rhombohedral ZrTaCSi [R3m], under 9 GPa
functional: PBE
change in volume: -4.600 %